Computed values

According to PBEsol, the neutral germanium vacancy in SrGeN2 (space group I-42d) (32-atom host supercell) has a net spin magnetization integrated over the cell of 4 μ_B and a largest single-site spin moment (m_max) of 0.519 μ_B.
At the r²SCAN+D4 level, the neutral gallium vacancy (site 3 of 5) in Ga5Al3P5As3 (space group P1) (32-atom host supercell) (remark: doubtful: the moment doesn't fit the electron count, so bands are partly filled on this k-mesh) shows a net spin magnetization integrated over the cell of 0.565 μ_B and a largest single-site spin moment (m_max) of 0.090 μ_B.
At the r²SCAN level, bromine incorporated on the oxygen sublattice in GeO (space group Pca21) (1 in every 16 substituted) shows a net spin magnetization integrated over the cell of 1 μ_B and a largest single-site spin moment (m_max) of 0.246 μ_B.
At the PBEsol level, iron incorporated on the nickel sublattice in NiTa2O6 (space group P42/mnm) (1 in every 4 substituted) shows a net spin magnetization integrated over the cell of 10 μ_B and a largest single-site spin moment (m_max) of 3.615 μ_B.